DFT results

Calculations on Hf4Fe3Pt [Pmmm] (no spin) with rMS-RPBEl (remark: doubtful: it includes the strain energy of another functional's geometry) yield an energy difference E − E(FM start) of 126.3 meV per Fe atom. Calculations on Fe2Co3In [#12] with PBEsol yield a D(E) averaged from about 0.2 eV below to about 0.2 eV above E_F of 0.810 states/eV per atom, a spin polarization near E_F of -53.26 % and a largest atomic spin magnetic moment of 2.600 Bohr magnetons. With r²SCAN+rVV10, we obtain for MnS2 [P-3m1] a formation energy of -0.85 eV per atom. In the lab, MnS2 (Pa-3) shows a formation enthalpy of -0.7735 eV/atom (298 K). Calculations on Ca3YNP2 [#71] (+1.5% [001] uniaxial strain) with HSE06 yield a calculated minimum direct energy gap of 1.663 eV.